Calculated properties

orthorhombic Mo2RhCo [Pmmn] / DFT-PBEsol / E_form: -0.09 eV atom⁻¹